Simulation summary

[r2SCAN+rVV10] layered hexagonal (held flat) GaN with La on 16.7% of the cation sites, clamped to the wurtzite phase's (0001) plane at 0% biaxial strain, one quasi-random Ga40La8N48 cell (remark: not checked against measurements): a-axis lattice parameter = 3.313 Å, unit-cell edge c = 5.484 Å
[r2SCAN+rVV10//rev-vdW-DF2] decomposition of surface-bound RuH(PF3)3 to Ru(PF3)3* and H* on Ru/Si-terminated CsCl-type RuSi (110) (remark: this method puts whole depositions too far uphill): ΔE of reaction with adsorbates at infinite separation = 0.11 eV